Calculated properties

- MnCl2 [C2/m, No. 12], +4.5% shear deformation between [010] and [100]: PBE0 largest spin moment on one atom 4.564 μB
- CrNaO2 [C2/m, No. 12]: PBEsol+U largest spin moment on one atom 2.661 μB